Simulation summary

With B2GP-PLYP-D3(BJ)//ωB97X-D3(BJ), we obtain for the gas-phase dissociation NEt2 → NEt + C2H5 (parent molecule: diethylaminyl radical) (remark: not checked against measurements) an energy required to break the bond at T = 0 K of 3.05 eV.
With r2SCAN-D4//ωB97X-D3(BJ), we obtain for the gas-phase dissociation MoO2MeCl → Mo(O)MeCl + O (remark: not checked against measurements) an energy required to break the bond at T = 0 K of 6.71 eV.
With B2GP-PLYP-D3(BJ)//ωB97X-D3(BJ), we obtain for the ReO2Br + O channel of gas-phase ReO3Br dissociation (remark: not checked against measurements) an energy required to break the bond at T = 0 K of 6.18 eV.
With B2GP-PLYP-D3(BJ)//ωB97X-D3(BJ), we obtain for the dissociation of gaseous Ta(OH)3 into Ta(OH)2 and OH (remark: not checked against measurements; a ground state's spin is unsure; spin-contaminated) an energy required to break the bond at T = 0 K of 5.34 eV.
With ωB97M-V//ωB97X-D3(BJ), we obtain for the dissociation of gaseous C2F5CN into C2F5 and CN (parent molecule: pentafluoropropionitrile) (remark: not checked against measurements) an energy required to break the bond at T = 0 K of 4.98 eV.
Calculations on the gas-phase dissociation CH2FCF2 → C2HF3 + H (parent molecule: 1,1,2-trifluoroethyl radical) with r2SCAN-D4//ωB97X-D3(BJ) (remark: not checked against measurements) yield an energy required to break the bond at T = 0 K of 1.97 eV.
With r2SCAN-D4//ωB97X-D3(BJ), we obtain for the gas-phase dissociation In(OMe) → In + OCH3 (remark: not checked against measurements) an energy required to break the bond at T = 0 K of 3.28 eV.
With CCSD(T)//ωB97X-D3(BJ), we obtain for the MoO(OH)2 + O channel of gas-phase MoO2(OH)2 dissociation (remark: not checked against measurements; some of this molecule's thresholds have a large triples correction; a ground state's spin is unsure) an energy required to break the bond at T = 0 K of 6.63 eV.
Calculations on the Ir(CO) + Br channel of gas-phase IrBr(CO) dissociation with PBE0-D3(BJ)//ωB97X-D3(BJ) (remark: not checked against measurements) yield an energy required to break the bond at T = 0 K of 2.98 eV.
Calculations on the gas-phase dissociation Ru(EtCp)Et(CO)2 → RuEt(CO)2 + EtCp with B2GP-PLYP-D3(BJ)//ωB97X-D3(BJ) (remark: not checked against measurements) yield an energy required to break the bond at T = 0 K of 4.17 eV.
With r2SCAN-D4//ωB97X-D3(BJ), we obtain for the gas-phase dissociation YCl3(NH3) → YCl3 + NH3 (remark: not checked against measurements) an energy required to break the bond at T = 0 K of 1.46 eV.
With B2GP-PLYP-D3(BJ)//ωB97X-D3(BJ), we obtain for the gas-phase dissociation SiH3(iPr) → SiH3 + iPr (remark: not checked against measurements) an energy required to break the bond at T = 0 K of 3.36 eV.
With B2GP-PLYP-D3(BJ)//ωB97X-D3(BJ), we obtain for SbS → Sb + S (gas phase) (remark: not checked against measurements) an energy required to break the bond at T = 0 K of 3.58 eV.
With ωB97M-V//ωB97X-D3(BJ), we obtain for the gas-phase dissociation BMe3(NMe3) → BMe3 + NMe3 (remark: not checked against measurements) an energy required to break the bond at T = 0 K of 0.66 eV.
With ωB97M-V//ωB97X-D3(BJ), we obtain for the gas-phase dissociation Nb(NtBu)(NEt2)3 → Nb(NtBu)(NEt2)2 + NEt2 (remark: not checked against measurements) an energy required to break the bond at T = 0 K of 3.55 eV.
With B2GP-PLYP-D3(BJ)//ωB97X-D3(BJ), we obtain for the TaCl4 + H channel of gas-phase TaHCl4 dissociation (remark: not checked against measurements) an energy required to break the bond at T = 0 K of 2.45 eV.
With ωB97M-V//ωB97X-D3(BJ), we obtain for the SiCl(OH) + O channel of gas-phase SiOCl(OH) dissociation (remark: not checked against measurements) an energy required to break the bond at T = 0 K of 5.42 eV.
Calculations on the SiH + H channel of gas-phase SiH2 dissociation with ωB97M-V//ωB97X-D3(BJ) (remark: not checked against measurements) yield an energy required to break the bond at T = 0 K of 3.28 eV.
Calculations on the gas-phase dissociation SnMe(OH)2 → SnMe(OH) + OH with B2GP-PLYP-D3(BJ)//ωB97X-D3(BJ) (remark: not checked against measurements) yield an energy required to break the bond at T = 0 K of 2.37 eV.
With B2GP-PLYP-D3(BJ)//ωB97X-D3(BJ), we obtain for the SiH2(CF3) + H channel of gas-phase SiH3(CF3) dissociation (remark: not checked against measurements) an energy required to break the bond at T = 0 K of 3.87 eV.
With r2SCAN-D4//ωB97X-D3(BJ), we obtain for the gas-phase dissociation SiF(OMe)3 → SiF(OMe)2 + OCH3 (remark: not checked against measurements) an energy required to break the bond at T = 0 K of 4.98 eV.
With ωB97M-V//ωB97X-D3(BJ), we obtain for the gas-phase dissociation InMe2(SiMe3) → InMe(SiMe3) + CH3 (remark: not checked against measurements) an energy required to break the bond at T = 0 K of 2.69 eV.
With CCSD(T)//ωB97X-D3(BJ), we obtain for the CF3CHO + H channel of gas-phase OCH2CF3 dissociation (parent molecule: 2,2,2-trifluoroethoxyl radical) (remark: not checked against measurements) an energy required to break the bond at T = 0 K of 0.97 eV.
With PBE0-D3(BJ)//ωB97X-D3(BJ), we obtain for the gas-phase dissociation Zr(OH) → Zr + OH (remark: not checked against measurements; an atom's spin-orbit lowering may be too small) an energy required to break the bond at T = 0 K of 5.15 eV.